With r2SCAN+rVV10, we obtain for Ca(O2)Cl2 in C2/m a hole density of states mass of 21 m_e, an effective density of valence states at 300 K of 2.4e+21 per cm³ and a distance to the next valence band of its spin of 0.00 eV. With r2SCAN+U+rVV10, we obtain for NiSbO2Cl in P21/m a hole density of states mass of 1.8 m_e, an effective density of valence states at 300 K of 6e+19 per cm³ and a distance to the next valence band of its spin of 0.19 eV. With r2SCAN+rVV10, we obtain for LiInCl4 in C2/m a hole density of states mass of 9.6 m_e, an effective density of valence states at 300 K of 7.4e+20 per cm³ and a distance to the next valence band of 0.09 eV. Calculations on C8H6O5Zn in Pca21 with r2SCAN+rVV10 yield a hole density of states mass of 9.4 m_e, an effective density of valence states at 300 K of 7.2e+20 per cm³ and a distance to the next valence band of 0.00 eV.